DFT results

1. monoclinic hafnia, Sc–Al defect pair (Sc_Hf–Al_Hf): HSE06 (remark: the host may rearrange around Al_Hf–Sc_Hf(0)) association energy (neutral pair from neutral constituents, positive if bound) 1.64 eV